First-principles data

PBEsol+D3 predicts that a sheet of monoclinic Sn₂CdI₆ [C2/m, No. 12] (2 layers) has an EA of 3.99 eV.

HSEsol gives cubic CuBaAs (001) [P2₁3, No. 198] (9.9 Å film) an EA of 1.89 eV.